r²SCAN+rVV10 predicts that the (110) surface of Ta8Ni in I4/mmm (20.2 Å film) has a surface energy of 3.08 J/m². r²SCAN+rVV10 predicts that the (10-11) surface of Mg3Pd4Al2 in P-3m1 (10.3 Å film) (remark: doubtful: it includes the strain energy of another functional's geometry) has a surface energy of 1.79 J/m². r2SCAN meta-GGA gives the (100) Li2PtF6 surface in P42/mnm (9.3-Å-thick slab) a surface energy of 1.31 J/m². MACE-MPA-0 (machine-learned potential) predicts that the (100) surface of Ag2ClBr in Fmm2 (11.2 Å film) has a surface energy of 0.06 J/m². rev-vdW-DF2 predicts that the (101) Rb2TeCl2Br4 surface in I4/m (12.2-Å-thick slab) (remark: doubtful: it includes the strain energy of another functional's geometry) has a surface energy of 0.13 J/m². HSE06 hybrid DFT gives the (11-20) Hf2Ta2CN3 surface in P-3m1 (6.1-Å-thick slab) (remark: doubtful: it includes the strain energy of another functional's geometry) a surface energy of 2.78 J/m². r²SCAN+SOC gives the (100) surface of TiRu4Ge3 in I4/mmm (10.6 Å film) (remark: doubtful: it includes the strain energy of another functional's geometry) a surface energy of 1.62 J/m². DFT (PBEsol) predicts that the (110) surface of K2MnHgCl6 in P-1 (10.8 Å film) (remark: not the ground state) has a surface energy of 0.11 J/m². DFT (PBEsol) predicts that the (110) Zr2MnRh surface in P4/mmm (6.8-Å-thick slab) has a surface energy of 2.19 J/m². HSE06 hybrid DFT gives the (110) Ti3Sn surface in Cmcm (5.0-Å-thick slab) (remark: doubtful: it includes the strain energy of another functional's geometry) a surface energy of 1.66 J/m². DFT (PBEsol) gives the (010) surface of La6NO5 in C2/m (5.4 Å film) a surface energy of 1.38 J/m². HSE06 hybrid DFT gives the (110) surface of Nb3W2Mo in P4mm (6.8 Å film) (remark: doubtful: it includes the strain energy of another functional's geometry) a surface energy of 3.09 J/m². vdW-DF-cx predicts that the (001) surface of MoIr2 in I41/amd (17.3 Å film) (remark: doubtful: it includes the strain energy of another functional's geometry) has a surface energy of 4.04 J/m². HSE06 hybrid DFT gives the (100) surface of Cs2HgClBr3 in Immm (8.2 Å film) a surface energy of 0.12 J/m². DFT (PBEsol) predicts that the (11-20) surface of YAlCO in R-3m (3.4 Å film) has a surface energy of 1.55 J/m². r²SCAN+SOC gives the (0001) Ba3RhC3N3 surface in P63/m (8.6-Å-thick slab) (remark: doubtful: it includes the strain energy of another functional's geometry) a surface energy of 0.59 J/m².